{"formula": "SiHI2 on the Si-terminated (112) surface of tetragonal WSi2 bearing 6.4 CH species per nm²", "case": "surface cell area 1.24 nm²", "xc": "r2SCAN+rVV10//rev-vdW-DF2", "remark": "the same calculation in rev-vdW-DF2 missed its lab check on clean surfaces; the surface itself rearranges; the layer rearranges into a higher form than its reference, and a lower one may exist", "formation energy E_f with respect to gaseous HI, SiH4 and H2 [eV]": -2.34}
{"formula": "reaction MoCp(CO)2(NO)* + O* → Mo(cyclo[CCHCHCHCH])(CO)2(NO)* + OH* on Mo(110) precovered with 4.6 O per nm²", "case": "surface cell area 1.75 nm²", "xc": "harmonic transition-state theory on RPBE//rev-vdW-DF2", "remark": "the barrier may be too high, as the path starts above the reactants' lowest state; may be too fast, as any rise to the separated fragments isn't counted", "log₁₀(k_1/s⁻¹), forward step, per site with θ = 1 for each adsorbed reactant, T = 200 °C": -17.7, "log₁₀(k_1/s⁻¹), forward step, per site with θ = 1 for each adsorbed reactant, T = 300 °C": -12.2, "log₁₀(k_1/s⁻¹), forward step, per site with θ = 1 for each adsorbed reactant, T = 400 °C": -8.4}
{"formula": "reaction AlH(EtCp)* → Al(EtCp)* + H* on Al-terminated NiAl(100)", "xc": "r2SCAN+rVV10//rev-vdW-DF2", "remark": "this method puts whole depositions too far uphill; an adsorbate's ring lies on the surface, and has nearly left its metal", "energy change of the surface reaction, each species adsorbed on its own [eV]": 0.11}
{"formula": "reaction Al(iPr-amd)(C2H5)2* → Al(C2H5)2* + iPr-amd* on Al/Cu-terminated θ-CuAl2(101)", "case": "iPr-amd: N,N'-diisopropylacetamidinate", "xc": "optB88-vdW//rev-vdW-DF2", "remark": "this method puts whole depositions too far uphill", "energy change of the surface reaction, each species adsorbed on its own [eV]": 0.04}
{"formula": "amorphous InGaZnO_x (In/Ga/Zn molar ratio 2/3/1)", "case": "O atom (bonded to 3 In and 1 Ga; to 2 In and 1 Ga without the defect; 3.55 Å from the defect) at interstitial H (charge -1; as a hydroxyl; nearest metals Ga at 2.3 Å, In at 2.8 Å, In at 2.8 Å, In at 2.9 Å and Ga at 2.9 Å)", "xc": "LAK on r2SCAN geometries", "remark": "such values missed their lab check; a learned potential made the glass; metals trap two of the electrons, and in HSE06 such forms are almost never as stable as charge +1; includes a lasting rearrangement of the glass", "C_Q (e²qQ/h) of ¹⁷O [MHz]": 1.79}
{"formula": "a single Pt adatom at a close-packed step of Pt(100)", "xc": "PBEsol", "remark": "the same calculation in r2SCAN+rVV10 missed its lab check on barriers", "E_d on the upper terrace (hop mechanism) [eV]": 1.140, "E_a for hopping along the step foot [eV]": 0.759, "downhill hopping barrier across the step, from the upper edge [eV]": 1.284, "Schwoebel barrier for hopping over the step edge (descent saddle less terrace saddle) [eV]": 0.072, "interlayer diffusion barrier by the exchange (push-out) mechanism, from the upper step edge [eV]": 1.028, "Ehrlich–Schwoebel barrier for exchange (step-descent saddle energy minus terrace saddle energy) [eV]": -0.183}
{"formula": "ZB InP", "case": "indium antisite on the phosphorus site, μ_tot(q = 0) = 2 μB, μ_tot(q = -1) = 1 μB", "xc": "HSE06 + one-dimensional multiphonon theory", "remark": "from an extrapolated curve; other routes probably dominate; such values missed their lab check badly, and real capture can be far faster", "direct multiphonon hole capture cross-section at 450 K, charge state -1 [cm²]": 4.7e-20, "C_p (300 K, direct multiphonon capture, defect charge q = -1 before capture) [cm³/s]": 7.7e-15, "E_a of the hole-capture cross-section σ_p(T) around 300 K (initial charge state q = -1) [eV]": 0.29}
{"formula": "HfZrO4", "sg": "Pc", "case": "rhodium dopant on a hafnium site, spin magnetic moments of 1 and 0 μB in charge states -2 and -3, respectively, metastable in charge state -3", "xc": "HSE06", "remark": "a lower electronic state was found; the host also self-traps holes; such energies were too low in their lab check", "E_em for hole capture at q = -3 (vertical, if radiative) [eV]": 3.29}